HSE06 (relaxed in HSE06) gives O_i in a-InGaZnO4 (at a site where it rests at charge 0 as a peroxide ion, with O bonded to Zn at 1.97 Å, Zn at 2.02 Å, In at 2.52 Å, and O bonded to Ga at 1.92 Å, In at 2.23 Å) (remark: a learned potential made the glass; not checked against measurements, and a related check on crystals missed; one site in one model) a trap level Et − Ev (0/2-) of 1.70 eV.